At the optB88-vdW level, Ti2TaMn [P4/mmm] shows a density of states within about 0.2 eV of the Fermi level of 0.936 states/eV per atom and a mean Fermi velocity of 3.388 10⁵ m/s.
According to rVV10, a nanosheet of Bi1 Sb2 Te4 [R-3m] (thickness of 2 layers) has a density of states within about 0.2 eV of the Fermi level of 0.431 states/eV per atom.
At the HISS level, the (1 0 0) surface plane of Pd2 Pt1 Sn2 [Cmc21] (t_film = 8.6 Å) shows a density of states within about 0.2 eV of the Fermi level of 0.368 states/eV per atom.
At the GGA-PBEsol level, Ba2 In1 Pt2 [C2/c] shows a density of states within about 0.2 eV of the Fermi level of 0.426 states/eV per atom.
At the HSE06 hybrid DFT level, the (10-10) surface plane of Ir3 V1 [P63/mmc] (t_film = 9.4 Å) shows a density of states within about 0.2 eV of the Fermi level of 0.460 states/eV per atom.
According to r2SCAN-L, NpN [Fm-3m] has a density of states within about 0.2 eV of the Fermi level of 2.180 states/eV per atom, a mean Fermi velocity of 1.399 10⁵ m/s, a spin polarisation near the Fermi level of 73.47 % and a largest spin moment on one atom of 2.875 μB. When it is measured, the ordered moment is 1.4 μB (for Np).
According to r2SCAN meta-GGA, the (11-20) surface plane of Cu2 In1 Ir1 Sc4 [R-3m] (t_film = 11.6 Å) has a density of states within about 0.2 eV of the Fermi level of 0.674 states/eV per atom.
According to r2SCAN meta-GGA, the (11-20) surface plane of Cr2 Sb1 Te6 [P-31m] (t_film = 7.0 Å) (remark: not the ground state) has a density of states within about 0.2 eV of the Fermi level of 0.429 states/eV per atom, a spin polarisation near the Fermi level of 92.07 % and a largest spin moment on one atom of 3.266 μB.
According to GGA-PBEsol, the (1 0 0) surface plane of Co1 Fe1 Ni1 Pt1 [I-4m2] (t_film = 3.7 Å) has a density of states within about 0.2 eV of the Fermi level of 1.402 states/eV per atom and a largest spin moment on one atom of 3.040 μB.
According to GGA-PBEsol, a (110) slab of Mo1 Nb1 Ta1 W1 (~9 Å thick, outermost Mo replaced by Co) has a density of states within about 0.2 eV of the Fermi level of 0.945 states/eV per atom.
According to PBEsol+SOC, the (0001) surface plane of rhombohedral dysprosium oxyfluoride (t_film = 12.6 Å) has a density of states within about 0.2 eV of the Fermi level of 2.373 states/eV per atom, a largest spin moment on one atom of 4.749 μB and a largest orbital moment on one atom, in size of 2.663 μB.
According to r2SCAN+SOC, the (1 0 1) surface plane of Al2 Cu1 Se4 [I-42m] (t_film = 4.8 Å) has a density of states within about 0.2 eV of the Fermi level of 1.021 states/eV per atom.